First-principles data

formula, case, theory, remark, result
3C-SiC, "Be atom occupying a Si lattice site, charge -1, 1 unpaired electron, no free-carrier scattering, 1e20 defects/cm³", PBEsol (partly with r²SCAN force constants) + T-matrix and Boltzmann transport, "the same calculation in r2SCAN missed its lab check on dopants that give free carriers; the defect's scattering is probably a little low; leaves out scattering by the defect's spin or reorientation; from a small supercell, whose images affect the defect strongly; sensitive to a small gap between the defect's levels", mean phonon relaxation rate due to defect scattering at 2 THz 0.26 ns⁻¹; mean phonon relaxation rate due to defect scattering at 3 THz 1.4 ns⁻¹; mean phonon relaxation rate due to defect scattering at 4 THz 4.6 ns⁻¹; mean phonon relaxation rate due to defect scattering at 6 THz 23 ns⁻¹; mean phonon relaxation rate due to defect scattering at 8 THz 57 ns⁻¹; mean phonon relaxation rate due to defect scattering at 12 THz 110 ns⁻¹
AlN, "Fe atom occupying an Al lattice site, charge +1, 4 unpaired electrons, no free-carrier scattering, 1e20 defects/cm³", r²SCAN + T-matrix and Boltzmann transport, this method missed its lab check on dopants that give free carriers; the defect's scattering is probably a little low; leaves out scattering by the defect's spin or reorientation; sensitive to a small gap between the defect's levels, mean phonon relaxation rate due to defect scattering at 2 THz 1.1 ns⁻¹; mean phonon relaxation rate due to defect scattering at 3 THz 6.6 ns⁻¹; mean phonon relaxation rate due to defect scattering at 4 THz 28 ns⁻¹; mean phonon relaxation rate due to defect scattering at 6 THz 220 ns⁻¹; mean phonon relaxation rate due to defect scattering at 8 THz 100 ns⁻¹; mean phonon relaxation rate due to defect scattering at 12 THz 110 ns⁻¹
corundum (Al2O3), "F atom occupying an O lattice site, charge +1, no free-carrier scattering, 1e20 defects/cm³", PBEsol (partly with r²SCAN force constants) + T-matrix and Boltzmann transport, the same calculation in r2SCAN missed its lab check on dopants that give free carriers; the defect's scattering is probably a little low, mean phonon relaxation rate due to defect scattering at 2 THz 0.16 ns⁻¹; mean phonon relaxation rate due to defect scattering at 3 THz 0.89 ns⁻¹; mean phonon relaxation rate due to defect scattering at 4 THz 3.1 ns⁻¹; mean phonon relaxation rate due to defect scattering at 6 THz 23 ns⁻¹; mean phonon relaxation rate due to defect scattering at 8 THz 50 ns⁻¹; mean phonon relaxation rate due to defect scattering at 12 THz 80 ns⁻¹
zinc blende GeSi, "interstitial Fe, ordered model, neutral, 2 unpaired electrons, 1e20 defects/cm³", PBEsol (partly with r²SCAN force constants) + T-matrix and Boltzmann transport, "the same calculation in r2SCAN missed its lab check; leaves out scattering by the defect's spin or reorientation; from a small supercell, whose images affect the defect strongly; the real, disordered material conducts heat much less well", mean phonon relaxation rate due to defect scattering at 0.5 THz 0.0097 ns⁻¹; mean phonon relaxation rate due to defect scattering at 1 THz 0.18 ns⁻¹; mean phonon relaxation rate due to defect scattering at 1.5 THz 1.3 ns⁻¹; mean phonon relaxation rate due to defect scattering at 2 THz 9.4 ns⁻¹; mean phonon relaxation rate due to defect scattering at 3 THz 37 ns⁻¹; mean phonon relaxation rate due to defect scattering at 4 THz 43 ns⁻¹